ZrSiC2 (space group P6_3mc) by DFT (LDA) => energy of formation 0.02 eV/atom
Sr2ZrTiO6 (space group P4/mmm) by AM05 => energy of formation -3.29 eV/atom
15R-ZnS (space group R3m) by PBE+D3(BJ) (remark: doubtful: it includes the strain energy of another functional's geometry) => energy of formation -0.91 eV/atom; vs expt.: ZnS (zinc blende, F-43m): formation enthalpy -49.2 kcal/mol, or -1.07 eV/atom (298 K)
Pt3Mg3ZnSn (space group Pmm2) by PET-OMat-S (machine-learned potential) => energy of formation -0.43 eV/atom
Cu2Zn3O5 (space group Imm2) by SevenNet-l3i5 (machine-learned potential) => energy of formation -0.96 eV/atom
ZnSnO2 (space group P4/nmm) by DFT (LDA) (remark: doubtful: it includes the strain energy of another functional's geometry) => energy of formation -1.39 eV/atom
MgZnSiSe4 (space group C2/m) by SevenNet-0 (machine-learned potential) => energy of formation -0.54 eV/atom
CuZnAlAs2 (space group Pmmm) by MACE-MPA-0 (machine-learned potential) => energy of formation 0.15 eV/atom
WCrB8 (space group C2/m) by DFT-PBE => energy of formation -0.19 eV/atom
TeO2 (space group P4_2/mnm) by DFT-PBE => energy of formation -0.65 eV/atom; vs expt.: TeO2 (P41212): formation enthalpy -77.69 kcal/mol (298 K)
BiMnO3 (space group P4mm) by DFT-PBE => energy of formation -1.37 eV/atom
Zn4Ga2O7 (space group P63/mmc) by MACE-MPA-0 (machine-learned potential) => energy of formation -1.71 eV/atom
GeInSbTe4, two-dimensional crystal by DFT-r2SCAN (remark: doubtful: it includes the strain energy of another functional's geometry) => energy of formation -0.16 eV/atom
Ba3P2As4I4 (space group P3m1) by DFT-PBE => energy of formation -0.48 eV/atom
Li2Ba2PAs (space group Pmm2) by DFT-PBE => energy of formation -0.92 eV/atom
InGa3Al2As6 (space group P3m1) by PET-OMAD-S (machine-learned potential) => energy of formation -0.31 eV/atom
ZrNb7N8 (space group P2/m) by DFT-PBEsol => energy of formation -1.31 eV/atom
Au2BiSbTe4 (space group Cc) by PBE+D4 (remark: doubtful: it includes the strain energy of another functional's geometry) => energy of formation -0.09 eV/atom
YAlN2 (space group P4/mmm) by PBE+D2 => energy of formation -1.12 eV/atom
WSSe (space group P3m1) by PBE+D3(BJ) => energy of formation -0.74 eV/atom
Li2RhAlO4 (space group P-3m1) by AM05 => energy of formation -1.74 eV/atom
HfZr2O6 (space group P-3m1) by rSCAN => energy of formation -3.80 eV/atom
Pt3Cu5 (space group P2/m) by DFT-PBE => energy of formation -0.12 eV/atom
Re2SSe3 (space group P3m1) by DFT (LDA) => energy of formation -0.22 eV/atom